HSE06 predicts that a film with its surfaces parallel to the (010) planes of Ga1 Ir1 La1 Y1 (around 10 Å in thickness, indices relative to the ordered structure's axes, outermost Ga exchanged for Al) has a density of states within about 0.2 eV of the Fermi energy of 0.591 states/eV per atom.
HISS predicts that a film with its surfaces parallel to the (100) planes of Bi2 Ca1 F8 (roughly 8 angstroms thick, using the ordered phase's crystallographic axes) has a calculated smallest direct gap of 6.307 eV.
PET-MAD-S 1.6 (machine-learned potential) predicts that YSc2InN in P4/mmm (remark: doubtful: the cell and its end members may not have kept one structure) has a mixing energy relative to Sc3InN and Y3InN in the Pm-3m structure of 16.67 meV atom⁻¹.
HISS predicts that ordered ScP0.5As0.5 (11-20) in #166 (3.8 Å thick) (remark: doubtful: it includes the strain energy of another functional's geometry) has a surface formation energy of 1.29 J/m².
PET-OMat-S (machine-learned potential) gives an In_Cd center (site 3 of 4) in ordered CdSe0.5Te0.5 in #8 (substitution level 1/16) a substitution energy of 0.44 eV.
MS-PBEl gives vanadium on the titanium site in NiAs-type TiS (substitution level 1/18) a density of states within about 0.4 eV of the Fermi energy of 0.591 states/eV per atom.
MACE-MPA-0 (machine-learned potential) gives Ca1 Ir1 Rh1 Sn2 in #129 a bulk elastic modulus of 87 GPa.
HSE06 gives a Cs_K center (site 2 of 2) in Cl6 K2 Na1 Sb1 in #146 (substitution level 1/8) (remark: doubtful: it includes the strain energy of another functional's geometry) a substitution energy of -0.14 eV.
r2SCAN predicts that a Pb_Sc center in thortveitite-type Sc2Ge2O7 (25% Pb-doped) has a lattice parameter a of 6.767 Å, a unit-cell edge length b of 8.723 Å, a c of 4.914 Å, a mean distance between the dopant and its 6 nearest neighbours of 2.345 Å and a volume change per atom of 3.381 %.
MACE-MPA-0 (machine-learned potential) gives a H_O center in Bi1 La3 O1 in #166 (substitution level 1/9) a substitution energy of 5.20 eV.
MS-PBEl gives Mo1 P2 in #36 a density of states within about 0.2 eV of the Fermi energy of 0.159 states/eV per atom.
In the lab, PbGeO3 (phase not stated) shows an optical gap of 3.94 eV (powder, nanostructure, flower-like microstructures of nanorods 100-300 nm wide, optical absorption edge). HSE06 gives cubic perovskite PbGeO3 a calculated band gap of 0.92 eV.
LDA predicts that Bi substituting for Cd (site 5 of 6) in MgCd6Se3Te4 in R3m (1 in 18) (remark: doubtful) has a total spin magnetic moment of the cell of 0.334 Bohr magnetons and a maximum site-projected spin moment of 0.134 Bohr magnetons.
rVV10 gives an ultrathin sheet of Se8 Sn2 Ta1 Zr1 in #10 (1 ML) a work function φ of 5.62 eV.
r2SCAN+D3(BJ)-ATM+SOC gives a N_C center in Al1 C2 Ga1 Ta4 in #187 (substitution level 1/8) a density of states within about 0.4 eV of the Fermi energy of 0.339 states/eV per atom.
r2SCANh gives a neutral v_Na center in namansilite (NaMnSi2O6) (calculated in a cell of 40 atoms) a calculated largest E_g near the Fermi energy of 1.616 eV, a calculated ε(lowest unoccupied) − ε(highest occupied) of 1.616 eV, a total spin magnetic moment of the cell of 15 Bohr magnetons and a maximum site-projected spin moment of 3.491 Bohr magnetons.
HSE06+D3(BJ) predicts that an I_Te center (site 2 of 2) in mitrofanovite Pt3Te4 (substitution level 1/16) has a density of states within about 0.4 eV of the Fermi energy of 0.268 states/eV per atom.
SevenNet-0 (machine-learned potential) predicts that Mg1 Se4 Te1 Zn4 (0 1 0) in #44 (6.1 Å thick) has a surface formation energy of 0.34 J/m².
r2SCAN+D3(BJ)+SOC predicts that In2 N2 Sr1 in #194 has a volume per atom of 17.3 Å^3/atom.
MS0 gives an ultrathin sheet of In1 O3 Sb1 in #148 (1 ML) an IP of 5.75 eV.
PET-OMat-S (machine-learned potential) gives Al2 Co1 Pt1 in #123 a bulk elastic modulus of 178 GPa.
r2SCAN0 gives BaAs2F8 in C2/m a calculated band gap of 7.11 eV.
r2SCAN gives Ga1 Os8 Sn3 W4 in #139 (remark: doubtful: it includes the strain energy of another functional's geometry) a mixing energy relative to WOs2Ga and WOs2Sn in the P4/mmm structure of 17.72 meV atom⁻¹.
PBEsol predicts that the (0001) surface of Sr3MnN3 in P63/m (13.0 Å film) has a work function φ of 2.61 eV.